Calculated properties

According to PBEsol at r²SCAN's lattice, a complex of Hf-site Si and O-site C in ordered Hf<sub>0.5</sub>Zr<sub>0.5</sub>O<sub>2</sub> (Pc, No. 7) (polar orthorhombic phase, Hf and Zr in alternate (001) planes, charge +2, at a 4-fold site of O, C1 symmetry, local vibrational mode: the highest of 3) (remark: its lab check passed, but had no case like this) has a ν<sub>harm</sub> of 992 cm⁻¹.
At the rev-vdW-DF2 level, the band of the rock of CH3 bonded to N (mixed with the antisymmetric N-C stretch of CH3 bonded to N; the 3rd highest in wavenumber of 3 such; 2 modes per cell) at the reacting site after the step SiMe3(NMe2) → SiMe3* + NMe2* on W(110) covered by half a monolayer of O in 3-fold hollow sites with (2×1) periodicity (cell area 1.1 nm²) (remark: such values missed their lab check in r2SCAN+rVV10; the product may have lower forms) shows an intensity-weighted average harmonic wavenumber of 1068 cm⁻¹.
At the PBEsol at r²SCAN's lattice level, a complex of N-site P and Ga-site Mn in wurtzite gallium(III) nitride (charge +1, Cs but nearly C3v symmetry, local vibrational mode: the 2nd highest of 3, in a phonon gap) (remark: its lab check passed, but had no case like this) shows a ν<sub>harm</sub> of 413 cm⁻¹.
At the r²SCAN+rVV10 level, a gain peak (mostly the C-H stretch of CH3 bonded to N; the higher in wavenumber of 2 such) in the infrared difference spectrum (after less before, reacting groups only, field normal to the surface, 20 cm-1 line width) of the step SiMe3(NMe2) → SiMe3* + NMe2* on bare (0001) surface of hexagonal La<sub>2</sub>O<sub>3</sub> (cell area 1.2 nm²) (remark: such values missed their lab check in r2SCAN+rVV10; the product may have lower forms) shows a ν̃_harm of 2991 cm⁻¹.
According to r²SCAN+rVV10, the band of the antisymmetric deformation of CH3 bonded to Al (2 modes per cell) at the reacting site after the step AlMe2(OiPr) → AlMe(OiPr)* + Me* on bare Mo(110) (1.1 nm² cell) (remark: such values missed their lab check in r2SCAN+rVV10; the product may have lower forms) has an intensity-weighted average harmonic wavenumber of 1430 cm⁻¹ and an ω<sub>harm</sub> (D in place of H) of 1031 cm⁻¹.
According to r²SCAN+rVV10, a loss peak (mostly the antisymmetric C-H stretch of CH3 bonded to C) in the infrared difference spectrum (after less before, reacting groups only, field normal to the surface, 20 cm-1 line width) of the step O-Ru(EtCp)* + N2H4 → O-Ru(NHNH2)* + EtCpH (earlier: Ru(EtCp)(dmpd) binds at O-H and loses dmpd as Hdmpd; dmpd = 2,4-dimethylpentadienyl) on α-cristobalite SiO<sub>2</sub>(101) surface with 4.9 single silanol groups per nm² (cell area 1.6 nm²) (remark: such values missed their lab check in r2SCAN+rVV10; the product may have lower forms) has a ν̃_harm of 3094 cm⁻¹.
At the PBEsol at r²SCAN's lattice level, a complex of In-site W and O-site N in bixbyite indium(III) oxide (Ia-3, No. 206) (charge +2, C1 symmetry, local vibrational mode: the highest of 6, mainly a stretch of W-N) (remark: its lab check passed, but had no case like this) shows a ν<sub>harm</sub> of 891 cm⁻¹.
At the r²SCAN+rVV10 level, a gain peak (mostly the C-H stretch of CH3 bonded to N; the highest in wavenumber of 3 such) in the infrared difference spectrum (after less before, reacting groups only, field normal to the surface, 20 cm-1 line width) of the step SiMe3(NMe2) → SiMe3* + NMe2* on bare (100) surface of MgO (cell area 1.4 nm²) (remark: such values missed their lab check in r2SCAN+rVV10; the product may have lower forms) shows a ν̃_harm of 3032 cm⁻¹.
At the GGA-PBEsol level, the band of the symmetric C-H stretch of CH2 bonded to C and Ir (one mode per cell) at the reacting site after the step Ru(EtCp)2 → C14H17Ru* + H* (Ru(EtCp)2 dissociates at a C-H bond of an ethyl's CH3) on bare Ir(111) (1.0 nm² cell) (remark: such values missed their lab check in r2SCAN+rVV10; the product may have lower forms) shows a ν̃_harm of 2906 cm⁻¹.
According to GGA-PBEsol, the band of the twist of NH2 bonded to Hf and Si (mixed with the rock of NH2 bonded to Hf and Si; the lower in wavenumber of 2 such; one mode per cell) at the reacting site after the step N-HfCl2(NH2)* + NH3 → N-HfCl(NH2)2* + HCl (earlier: HfCl4 binds at N-H and loses Cl as HCl, then NH3 replaces the grafted group's Cl with NH2, releasing HCl) on β-Si3N4(0001) with 6.0 NH2 and 6.0 NH per nm² (1.5 nm² cell) (remark: such values missed their lab check in r2SCAN+rVV10; the product may have lower forms) has a ν̃_harm of 920 cm⁻¹.
According to r²SCAN, a complex of a F interstitial defect and Si-site P in 4H-silicon carbide (4H polytype, charge 0, Cs symmetry, local vibrational mode: the highest of 2 found about its light atoms, mostly of atoms other than the defect's P and F, in a phonon gap) (remark: its lab check passed, but had no case like this; further local modes may be missing) has a ν<sub>harm</sub> of 699 cm⁻¹.
At the r²SCAN+rVV10 level, the band of the antisymmetric C-H stretch of CH3 bonded to N (the lower in wavenumber of 2 such; 5 modes per cell) at the reacting site after the step Si-H* + Hf(NEtMe)4 → Si-Hf(NEtMe)3* + HNEtMe on H:Si<sub>0.5</sub>Ge<sub>0.5</sub>(100)-2×1 with both atoms of every dimer singly H-terminated (cell area 1.2 nm²) (remark: one random arrangement of the alloy; the product may have lower forms) shows an intensity-weighted average harmonic wavenumber of 2987 cm⁻¹, an anharmonic vibrational frequency in the Morse approximation of 2852 cm⁻¹ and an ω<sub>harm</sub> (D in place of H) of 2209 cm⁻¹.
At the PBEsol at r²SCAN's lattice level, As on Ga's site next to interstitial H in zinc-blende GaAs (F-43m) (charge -1, C3v symmetry, local vibrational mode: the highest of 2, mainly a stretch of As-H) shows a harmonic wavenumber for a supercell of 64 lattice sites with single-k-point sampling of 1699 cm⁻¹.
According to HSE06 at r²SCAN's lattice, a complex of Ga-site Si and Ga-site Li in beta-gallium(III) oxide (C2/m, No. 12) (charge 0, at a 4-fold site of Ga, C1 symmetry, local vibrational mode: the highest of 3, mainly a stretch of O-Si) (remark: its lab check passed, but had no case like this) has a ν<sub>harm</sub> of 995 cm⁻¹.
At the rev-vdW-DF2 level, the band of the bend of OH bonded to Ga and W (mixed with the W-F stretch of F bonded to W; the lower in wavenumber of 2 such; one mode per cell) at the reacting site before the step O-H* + O-WF5* → (O)2WF4* + HF (earlier: WF6 binds at O-H and loses F as HF) on InGaZnO<sub>4</sub> (amorphous, surface OH: 6.9 nm⁻²) (cell area 1.2 nm²) (remark: such values missed their lab check in r2SCAN+rVV10; one small patch, and a learned potential made the glass) shows a ν̃_harm of 662 cm⁻¹.
According to r²SCAN+rVV10, a gain peak (mostly the S-H stretch of weakly hydrogen-bonded SH2 bonded to Zn; the higher in wavenumber of 2 such) in the infrared difference spectrum (after less before, reacting groups only, field normal to the surface, 20 cm-1 line width) of the step S-H* + MoO2Cl2 → S-MoO2Cl* + HCl on zinc-blende ZnS(110), with one H2S for each top Zn, a third of them split into SH and H (1.2 nm² cell) (remark: the product may have lower forms) has a ν̃_harm of 2486 cm⁻¹.
At the r²SCAN+rVV10 level, the band of the skeletal bend at N bonded to two C and two Ru (mixed with the skeletal bend at Ru bonded to N and 9 Ru; torsion of CH3 bonded to N; the lower in wavenumber of 2 such; one mode per cell) at the reacting site after the step Ta(NMe2)5 → Ta(NMe2)4* + NMe2* on Ru(0001) (clean) (cell area 1.0 nm²) (remark: such values missed their lab check in r2SCAN+rVV10; the product may have lower forms) shows a ν̃_harm of 321 cm⁻¹ and an ω<sub>harm</sub> (D in place of H) of 301 cm⁻¹.
At the rev-vdW-DF2 level, the band of the Si-N stretch of N bonded to two C, Hf and Si (mixed with the symmetric Si-C stretch of CH3 bonded to Si; symmetric N-C stretch of CH3 bonded to N; one mode per cell) at the reacting site after the step SiMe2(NMe2)2 → SiMe2(NMe2)* + NMe2* on m-HfO<sub>2</sub>(-111) surface without adsorbates (cell area 1.3 nm²) (remark: such values missed their lab check in r2SCAN+rVV10; the product may have lower forms) shows a ν̃_harm of 583 cm⁻¹.
At the PBEsol at r²SCAN's lattice level, a complex of a H interstitial defect and Zr-site La in zircon (ZrSiO<sub>4</sub>) (charge 0, C1 symmetry, local vibrational mode: the highest of 4, mainly a stretch of O-H) (remark: rough, as the stretch pulls hard on its neighbours) shows a harmonic wavenumber for a supercell of 96 lattice sites with single-k-point sampling of 2774 cm⁻¹.
At the r²SCAN+rVV10 level, the band of the bend of OH bonded to Hf and two Zr (the higher in wavenumber of 2 such; one mode per cell) at the reacting site before the step O-HfCl3* + H2O → O-HfCl2(OH)* + HCl (earlier: HfCl4 binds at O-H and loses Cl as HCl) on hydroxylated m-ZrO<sub>2</sub>(-111) with 4.5 bridging OH/nm² (cell area 1.3 nm²) (remark: such values missed their lab check in r2SCAN+rVV10) shows a ν̃_harm of 884 cm⁻¹ and an ω<sub>harm</sub> (D in place of H) of 652 cm⁻¹.
According to RPBE at r²SCAN's lattice, a complex of O-site N and Sc-site Mg in bixbyite scandia (charge +3, C1 symmetry, local vibrational mode: the highest of 2, mainly a stretch of O-N) (remark: its lab check passed, but had no case like this) has a ν<sub>harm</sub> of 1107 cm⁻¹.
At the r²SCAN+rVV10 level, the band of the up-and-down vibration of H bonded to three Rh (one mode per cell) at the reacting site before the step Me* + H* → CH4 (earlier: CH4 dissociates at a bond to H) on Rh(111) (clean) (cell area 1.0 nm²) (remark: such values missed their lab check in r2SCAN+rVV10) shows a ν̃_harm of 1130 cm⁻¹ and an ω<sub>harm</sub> (D in place of H) of 801 cm⁻¹.
According to HSE06 at r²SCAN's lattice, a complex of a H interstitial defect and a native F interstitial in fluorite calcium fluoride (charge 0, C3v symmetry, local vibrational mode: the 3rd highest of 4) has a ν<sub>harm</sub> of 523 cm⁻¹.
At the rev-vdW-DF2 level, the band of the Si-Cl stretch of Cl bonded to Si (one mode per cell) at the reacting site after the step BCl3(g) → BCl2* + Cl* (at the two atoms of one dimer (bare Si and bare Si)) on otherwise H-covered Si(001)-2×1 (2.4 nm² cell) (remark: the product may have lower forms) shows a ν̃_harm of 501 cm⁻¹.